DFT results

We ran r²SCAN+rVV10 on the CdZnSn2As4(2 1 3) surface (I-4, tetragonal) (remark: may be polar) and found that its surface energy per unit area is 0.85 J/m².